Q: What does ωB97M-V//r²SCAN+rVV10 give for the etch step (*O)SiF3 + HF(g) + iPrOH(g) → *OH + CH3(CH(CH3)(OH))(g) + SiF4(g) (HF breaking the last Si-O back bond, with iPrOH as the proton's relay; once the site has reacted with 1 HF) on α-quartz SiO₂(0001) with 9.7 OH per nm², all in geminal Si(OH)2 pairs (1.44 nm² surface cell) (remark: not checked against measurements)?
A: The initial-state coadsorption energy E_coads for both molecules (negative values indicate binding) is -1.34 eV, the ΔE (separated reactants → separated products) is -0.17 eV, the final-state energy before desorption, relative to the separated reactants is -0.83 eV and the total desorption energy of both gaseous products is 0.66 eV.